Calculated properties

According to r2SCAN meta-GGA, Ca₃Y₄S₈ (space group C2/m) has a bare Drude plasma energy of 3.51 eV, a minimum Drude plasma frequency over polarization directions of 3.23 eV, a first (lowest) plasmon energy of 1.66 eV, a spectral width of the transmission window above the plasmon of 2.09 eV, a solar absorptance αs (opaque) of 65 % and a T_lum (film thickness 10 nm) of 93 %.

According to r2SCAN+rVV10, ReCl₆ (space group R-3) has a bare Drude plasma energy of 1.24 eV, a minimum Drude plasma frequency over polarization directions of 1.17 eV, a first (lowest) plasmon energy of 0.71 eV, a spectral width of the transmission window above the plasmon of 0.43 eV, a solar absorptance αs (opaque) of 69 % and a T_lum (film thickness 10 nm) of 42 %.

According to r2SCAN meta-GGA, Ca₂Ag₂Ge (space group C2/c) has a bare Drude plasma energy of 2.10 eV, a minimum Drude plasma frequency over polarization directions of 1.62 eV, a first (lowest) plasmon energy of 11.25 eV, a localised surface plasmon Q factor (−ε1/ε2) for 633 nm light of 0.24, a solar absorptance αs (opaque) of 42 % and a T_lum (film thickness 10 nm) of 26 %.

At the r2SCAN meta-GGA level, Sc₃PdN (space group Pm-3m) shows a bare Drude plasma energy of 3.30 eV, a first (lowest) plasmon energy of 12.10 eV, a solar absorptance αs (opaque) of 54 %, a T_lum (film thickness 10 nm) of 36 % and an average interband ε₂ between 800 and 2500 nm of 20.